Computed values

trigonal Sn2SiGeC4 [P3m1], (1+1) SL by PBE → D_calc 5.793 g/cm^3, mean nearest-neighbour distance 2.005 Å, unit-cell edge length a 3.385 Å, unit-cell edge length c 11.15 Å, mean interatomic distance between silicon and its 4 nearest neighbouring atoms 1.996 Å, mean interatomic distance between germanium and its 4 nearest neighbouring atoms 2.037 Å
orthorhombic ZnTiCSe [Pmm2] by PBE → D_calc 4.794 g/cm^3, mean nearest-neighbour distance 2.134 Å, unit-cell edge length a 3.534 Å, lattice parameter b 3.682 Å, unit-cell edge length c 5.436 Å, mean interatomic distance between zinc and its 2 nearest neighbouring atoms 2.042 Å
orthorhombic SnPbSi4Ge6 [Pmm2], (2+2) SL by PBEsol → D_calc 5.077 g/cm^3, mean nearest-neighbour distance 2.441 Å, unit-cell edge length a 4.059 Å, lattice parameter b 12.23 Å, unit-cell edge length c 11.52 Å, mean interatomic distance between tin and its 4 nearest neighbouring atoms 2.626 Å
orthorhombic MgCdZn2S3Te [Pmm2], (2+2) SL by PBE → D_calc 4.152 g/cm^3, mean nearest-neighbour distance 2.463 Å, unit-cell edge length a 4.091 Å, lattice parameter b 4.136 Å, unit-cell edge length c 23.23 Å, mean interatomic distance between cadmium and its 4 nearest neighbouring atoms 2.625 Å
trigonal NbWSeSTe2 [P3m1], (1+1) SL by PBE+D3(BJ) → D_calc 8.111 g/cm^3, mean nearest-neighbour distance 2.588 Å, unit-cell edge length a 3.428 Å, unit-cell edge length c 12.94 Å, mean interatomic distance between sulfur and its 3 nearest neighbouring atoms 2.456 Å, mean interatomic distance between selenium and its 3 nearest neighbouring atoms 2.550 Å
MoWGe2Si2 [P4mm], 2 + 2 superlattice by LDA → D_calc 9.575 g/cm^3, mean nearest-neighbour distance 2.609 Å, unit-cell edge length a 3.236 Å, unit-cell edge length c 15.94 Å, mean interatomic distance between tungsten and its 10 nearest neighbouring atoms 2.646 Å, mean interatomic distance between molybdenum and its 10 nearest neighbouring atoms 2.640 Å
rhombohedral Cs2SnBr3Cl3 [R3m], (1+1) SL by r2SCAN → D_calc 3.908 g/cm^3, mean nearest-neighbour distance 2.809 Å, unit-cell edge length a 7.618 Å, unit-cell edge length c 18.53 Å, avg. NN distance (Cl) 2.458 Å, avg. NN distance (Br) 2.625 Å
2H-WSe2 by PBE+D3(BJ) → D_calc 9.521 g/cm^3, mean nearest-neighbour distance 2.536 Å, unit-cell edge length a 3.281 Å, unit-cell edge length c 12.79 Å, mean interatomic distance between selenium and its 3 nearest neighbouring atoms 2.536 Å [expt.: density = 9.2 g/cm³ (hexagonal, 298 K), a = 3.28 Å]
tetragonal AlGaP2 [P-4m2], (1+1) SL by PBE → D_calc 3.151 g/cm^3, mean nearest-neighbour distance 2.383 Å, unit-cell edge length a 3.898 Å, unit-cell edge length c 5.503 Å, mean interatomic distance between gallium and its 4 nearest neighbouring atoms 2.390 Å, mean interatomic distance between aluminum and its 4 nearest neighbouring atoms 2.381 Å
cubic Sr2MnWO6 [Fm-3m] by PBEsol → D_calc 6.977 g/cm^3, mean nearest-neighbour distance 2.113 Å, unit-cell edge length a 7.860 Å, mean interatomic distance between strontium and its 12 nearest neighbouring atoms 2.779 Å [expt.: density = 6.59 g/cm³ (cubic, (NH4)3FeF6 type, calculated from lattice constant), a = 8.01 Å (cubic, (NH4)3FeF6 type)]
tetragonal SrCa [P4/mmm], (1+1) SL by PBEsol → D_calc 2.292 g/cm^3, mean nearest-neighbour distance 4.010 Å, unit-cell edge length a 4.010 Å, unit-cell edge length c 5.755 Å, mean interatomic distance between calcium and its 12 nearest neighbouring atoms 4.030 Å, mean interatomic distance between strontium and its 12 nearest neighbouring atoms 4.030 Å
CaLaPbSn5 [Pmm2], 1 + 1 superlattice by PBEsol → D_calc 7.649 g/cm^3, mean nearest-neighbour distance 3.315 Å, unit-cell edge length a 4.720 Å, lattice parameter b 4.730 Å, unit-cell edge length c 9.525 Å, mean interatomic distance between calcium and its 12 nearest neighbouring atoms 3.329 Å